Compound; Symmetry; Case; Functional; Result
CO2-I; -; under 2 GPa pressure; HSE06+D3; theoretical smallest direct gap 8.791 eV
K3Ta2BiO9; P-3m1; (0001) in-plane biaxial strain of +0.75%; DFT (r2SCAN); volume 13.3 Å³/atom